Computed values

At the DFT (r2SCAN) level, CaTaPd6 in P4/mmm shows an elastic constant (C11) of 229 GPa, an elastic constant (C12) of 117 GPa, an elastic constant (C13) of 110 GPa, an elastic constant (C33) of 212 GPa, an elastic constant (C44) of 78.7 GPa and an elastic constant (C66) of 94.6 GPa.
According to r2SCAN+U, Sr3HfV2O9 in C2 has an elastic constant (C11) of 303 GPa, an elastic constant (C12) of 94.9 GPa, an elastic constant (C13) of 100 GPa, an elastic constant (C22) of 305 GPa, an elastic constant (C23) of 103 GPa and an elastic constant (C33) of 300 GPa.
At the DFT (r2SCAN) level, CoAsTe in P2_1/c shows an elastic constant (C44) of 80.7 GPa, an elastic constant (C55) of 62.2 GPa, an elastic constant (C66) of 91.6 GPa, an elastic constant (C15) of 10.6 GPa, an elastic constant (C25) of -7.3 GPa and an elastic constant (C35) of -11.6 GPa.
At the DFT (r2SCAN) level, RhInSn3 in C2/m shows an elastic constant (C11) of 118 GPa, an elastic constant (C12) of 50.3 GPa, an elastic constant (C13) of 65.5 GPa, an elastic constant (C22) of 140 GPa, an elastic constant (C23) of 41.5 GPa and an elastic constant (C33) of 130 GPa.
At the DFT (r2SCAN) level, LaPd5As2 in Immm shows an elastic constant (C44) of 5.2 GPa, an elastic constant (C55) of 35.2 GPa and an elastic constant (C66) of 30.3 GPa.
At the DFT (r2SCAN) level, Ba2YCu3O7 (yttrium barium copper oxide) in Pmmm shows an elastic constant (C11) of 239 GPa, an elastic constant (C12) of 127 GPa, an elastic constant (C13) of 67.8 GPa, an elastic constant (C22) of 268 GPa, an elastic constant (C23) of 65.2 GPa and an elastic constant (C33) of 163 GPa.
At the r2SCAN+U level, MnP2O7 in P-1 shows an elastic constant (C44) of 82.0 GPa, an elastic constant (C55) of 74.5 GPa, an elastic constant (C66) of 42.7 GPa, an elastic constant (C14) of 13.0 GPa, an elastic constant (C15) of 19.1 GPa and an elastic constant (C16) of -23.3 GPa.
At the DFT (r2SCAN) level, AgSeO4 in P-1 shows an elastic constant (C44) of 35.8 GPa, an elastic constant (C55) of 18.6 GPa, an elastic constant (C66) of 14.7 GPa, an elastic constant (C14) of -17.1 GPa, an elastic constant (C15) of -5.0 GPa and an elastic constant (C16) of 8.7 GPa.
According to DFT (r2SCAN), SrO2 in C2/c has an elastic constant (C46) of -8.1 GPa.
According to DFT (r2SCAN), Ga2TiO5 in P2_1 has an elastic constant (C46) of -12.1 GPa.
At the r2SCAN+rVV10 level, C16H10Br2F4N6O2 in P-1 shows an elastic constant (C45) of -2.9 GPa, an elastic constant (C46) of -2.4 GPa and an elastic constant (C56) of 1.6 GPa.
At the r2SCAN+rVV10 level, AgIn3Se5 in P1 shows an elastic constant (C45) of 0.8 GPa, an elastic constant (C46) of -0.4 GPa and an elastic constant (C56) of 2.0 GPa.
According to DFT (r2SCAN), MgCrRh4In2 in P4/mmm has an elastic constant (C11) of 284 GPa, an elastic constant (C12) of 77.7 GPa, an elastic constant (C13) of 136 GPa, an elastic constant (C33) of 227 GPa, an elastic constant (C44) of 103 GPa and an elastic constant (C66) of 53.5 GPa.
At the DFT (r2SCAN) level, Sr2Zn(SeO3)3 in P-1 shows an elastic constant (C44) of 26.0 GPa, an elastic constant (C55) of 30.4 GPa, an elastic constant (C66) of 24.9 GPa, an elastic constant (C14) of 4.8 GPa, an elastic constant (C15) of -4.6 GPa and an elastic constant (C16) of -0.3 GPa.
According to DFT (r2SCAN), CaAgCuF6 in P-31c has an elastic constant (C11) of 110 GPa, an elastic constant (C12) of 70.2 GPa, an elastic constant (C13) of 46.2 GPa, an elastic constant (C33) of 48.0 GPa, an elastic constant (C44) of 19.0 GPa and an elastic constant (C15) of 1.8 GPa.
According to DFT (r2SCAN), LaTi2Pt2 in I4/mmm has an elastic constant (C11) of 203 GPa, an elastic constant (C12) of 91.2 GPa, an elastic constant (C13) of 100 GPa, an elastic constant (C33) of 163 GPa, an elastic constant (C44) of 31.7 GPa and an elastic constant (C66) of 44.8 GPa.
At the DFT (r2SCAN) level, WRh3 in P6_3/mmc shows an elastic constant (C11) of 512 GPa, an elastic constant (C12) of 193 GPa, an elastic constant (C13) of 211 GPa, an elastic constant (C33) of 565 GPa and an elastic constant (C44) of 130 GPa.
According to DFT (r2SCAN), Ag2CrO4 (silver chromate) in Fd-3m has an elastic constant (C11) of 112 GPa, an elastic constant (C12) of 86.3 GPa and an elastic constant (C44) of 16.5 GPa.
At the DFT (r2SCAN) level, La2TiVS6 in P21/c shows an elastic constant (C11) of 106 GPa, an elastic constant (C12) of 67.2 GPa, an elastic constant (C13) of 52.5 GPa, an elastic constant (C22) of 138 GPa, an elastic constant (C23) of 57.1 GPa and an elastic constant (C33) of 159 GPa.
At the r2SCAN+U+rVV10 level, GaCrF3 in P-1 shows an elastic constant (C44) of 6.3 GPa, an elastic constant (C55) of 16.4 GPa, an elastic constant (C66) of 20.9 GPa, an elastic constant (C14) of -2.5 GPa, an elastic constant (C15) of -7.0 GPa and an elastic constant (C16) of -5.8 GPa.
At the DFT (r2SCAN) level, MgFe2Pd9 in P4/mmm shows an elastic constant (C11) of 214 GPa, an elastic constant (C12) of 143 GPa, an elastic constant (C13) of 146 GPa, an elastic constant (C33) of 215 GPa, an elastic constant (C44) of 85.7 GPa and an elastic constant (C66) of 85.4 GPa.
At the r2SCAN+rVV10 level, Ba2ScAs2 in Ibam shows an elastic constant (C44) of 14.6 GPa, an elastic constant (C55) of 19.1 GPa and an elastic constant (C66) of 15.1 GPa.
At the r2SCAN+rVV10 level, CrHf3S8 in R-3m shows an elastic constant (C11) of 118 GPa, an elastic constant (C12) of 30.0 GPa, an elastic constant (C13) of 20.9 GPa, an elastic constant (C33) of 36.9 GPa, an elastic constant (C44) of 3.5 GPa and an elastic constant (C14) of 0.2 GPa.
At the r2SCAN+rVV10 level, BiAsO3 in P21/m shows an elastic constant (C46) of -4.1 GPa.
According to r2SCAN+U, NiPtO4 in Cmmm has an elastic constant (C11) of 445 GPa, an elastic constant (C12) of 46.8 GPa, an elastic constant (C13) of 103 GPa, an elastic constant (C22) of 248 GPa, an elastic constant (C23) of 138 GPa and an elastic constant (C33) of 446 GPa.
According to DFT (r2SCAN), PtAg5 in Cm has an elastic constant (C46) of 2.0 GPa.
At the DFT (r2SCAN) level, Sc2Co3Pt in R-3m shows an elastic constant (C11) of 266 GPa, an elastic constant (C12) of 124 GPa, an elastic constant (C13) of 90.1 GPa, an elastic constant (C33) of 231 GPa, an elastic constant (C44) of 65.6 GPa and an elastic constant (C14) of 16.0 GPa.
At the DFT (r2SCAN) level, Zn2PdF8 in C2/m shows an elastic constant (C44) of 25.4 GPa, an elastic constant (C55) of 14.1 GPa, an elastic constant (C66) of 19.7 GPa, an elastic constant (C15) of 10.3 GPa, an elastic constant (C25) of -3.6 GPa and an elastic constant (C35) of -1.5 GPa.
According to DFT (r2SCAN), Y12SnSi4S28 in P1 has an elastic constant (C24) of -0.4 GPa, an elastic constant (C25) of -0.1 GPa, an elastic constant (C26) of -0.1 GPa, an elastic constant (C34) of -3.3 GPa, an elastic constant (C35) of -0.2 GPa and an elastic constant (C36) of -2.1 GPa.
At the DFT (r2SCAN) level, Y6Sn2ON in Fm-3m shows an elastic constant (C11) of 157 GPa, an elastic constant (C12) of 60.1 GPa and an elastic constant (C44) of 49.0 GPa.
At the DFT (r2SCAN) level, Y4GaSi3 in Pmm2 shows an elastic constant (C11) of 179 GPa, an elastic constant (C12) of 58.3 GPa, an elastic constant (C13) of 27.7 GPa, an elastic constant (C22) of 153 GPa, an elastic constant (C23) of 47.0 GPa and an elastic constant (C33) of 189 GPa.
At the DFT (r2SCAN) level, TaRh3Zn2 in Cmmm shows an elastic constant (C44) of 106 GPa, an elastic constant (C55) of 101 GPa and an elastic constant (C66) of 43.2 GPa.